Calculated properties

formula, space group, method, result
Fe3Ni6Se4S4, R3m, DFT (PBE), density 6.01 g/cm³; cohesive energy 4.22 eV/atom
K2PdBr6 (potassium hexabromopalladate(IV)), Fm-3m, r2SCAN+rVV10, density 4.18 g/cm³; cohesive energy 2.79 eV/atom
NpIr2Si2, I4/mmm, DFT (PBE), density 13.49 g/cm³; energy above competing phases -134 meV/atom; cohesive energy 6.55 eV/atom; states at Fermi level 0.88 per eV per atom
Sn2CdCa3, P4/mmm, DFT (PBEsol), density 4.81 g/cm³; states at Fermi level 0.43 per eV per atom